First-principles data

V3Si on top of ZnO(000-1) / r2SCAN / interfacial energy σ -0.55 J/m2
AlAsSb (Sb fraction 0.6875)/InGaAs (In fraction 0.625) heterojunction, pseudomorphic on InP(110) / HSE06 + SOC / conduction band offset E_c(In0.625Ga0.375As) − E_c(AlAs0.3125Sb0.6875) -0.790 eV / valence band offset E_v(AlAs0.3125Sb0.6875) − E_v(In0.625Ga0.375As) 0.163 eV / calculated band gap E_g of AlAs0.3125Sb0.6875 1.180 eV / calculated band gap E_g of In0.625Ga0.375As 0.553 eV
HfO2 with a crystalline HfTiN2 overlayer, with 2 interfacial O atoms per nm² / r2SCAN (remark: a learned potential made the glass; this method failed its lab check) / effective work function of the metal on the dielectric 4.048 eV
V2AlC(0001) (P63/mmc)/Ti8C5(0001) (R-3m) junction / r2SCAN+rVV10 / work of separation (WoS) 5.47 J/m2 / shortest interfacial contact distance 1.97 Å / contact potential across the interface -0.07 eV